Calculated properties

AlPSeZn (#160); HSE06; formation energy per atom: -0.8 eV/atom
Mg3MnTe4 (P-4m2); r2SCANh; calculated direct band gap: 3.43 eV; calculated band gap including spin-orbit coupling: 3.22 eV; density: 3.99 g/cc; energy relative to the most stable decomposition products: 2 meV/atom
AlCdGaS4 (#82); HSE06; calculated direct band gap: 3.54 eV; calculated band gap including spin-orbit coupling: 3.52 eV; density: 3.48 g/cc; energy relative to the most stable decomposition products: 0 meV/atom
HfTaN (P4/nmm); the bands' velocities (r2SCAN, with PBEsol's spin-orbit correction); plasma frequency (r2SCAN, with any SOC correction): 4.80 eV
Al6Ca4O13 (#217), temperature: 300; Boltzmann equation in PET-MAD, on a structure that the potential relaxed and DFT didn't; coherence (tunnelling) conductivity normalised to total κL at 300 K (BTE, MLIP force constants): 10.57 %; fractional four-phonon scattering rate Γ4/Γ_tot of heat-carrying phonons at 300 K from the Boltzmann transport equation (BTE) using an ML interatomic potential: 7.5 %; Λ50 at 300 K (phonon BTE, MLIP): 29.5 nm; κ_lat (a axis, 300 K, MLIP-BTE): 5.10 W/(m K); κ_lat along the b axis at 300 K from the phonon Boltzmann equation with a machine-learned potential: 5.10 W/(m K); lattice thermal conductivity along [001] at 300 K obtained by solving the BTE with MLIP force constants: 5.10 W/(m K)
InSnBi (Pnma); PBEsol; magnetization M: 0.0 Bohr magnetons per atom
(221)-oriented K2O4Zn3 surface (#15); r2SCAN; specific surface energy: 0.6 J m-2
Ca4N4Re (#2), start: r²SCAN; G0W0 from r2SCAN; excited-electron lifetime at 2 eV from one-shot GW: 2.45 fs; G₀W₀ IMFP for 2 eV electrons: 0.4 nm; G₀W₀ IMFP for 5 eV electrons: 0.2 nm
SSi (#63); B3LYP; formation energy per atom: -0.5 eV/atom
(101)-oriented Al2SiZn surface (#123); r2SCAN+rVV10; specific surface energy: 0.8 J m-2
C2Cl9Gd5 (#14); HSE06; calculated band gap Eg: 1.3 eV
PtSrZn (#62); r2SCAN, from the Fermi surface; average unscreened plasma frequency: 4.13 eV
IrNi3Y2 (#166); PBEsol; formation energy per atom: -0.6 eV/atom
NbPSc (#62); r2SCAN; magnetization M: 0.0 Bohr magnetons per atom
211 MAX phase AlCV2, element: C; a learned potential, harmonic, on a structure that the potential relaxed and DFT didn't; frequency of the softest zone-centre optic mode with a machine-learning interatomic potential (negative when imaginary): 113 cm-1; highest Γ-point phonon frequency without LO-TO splitting (machine-learning potential): 710 cm-1; lowest vibrational wavenumber among modes that double the unit cell (machine-learned force field, negative when imaginary): 71 cm-1; wavenumber of the largest imaginary mode from a machine-learned force field (written as negative, 0 if absent): 0 cm-1; phonon ω_max (MLIP): 726 cm-1; average phonon frequency from a machine-learning interatomic potential: 379 cm-1
C2TeTm2 (#15); Boltzmann equation in r2SCAN+rVV10; Wigner coherence term as a fraction of the total lattice thermal conductivity at 300 K (r2SCAN, Boltzmann transport): 4.75 %; mean relative spectral width of the phonon modes at 300 K from Boltzmann transport theory at the r²SCAN level: 2.23 %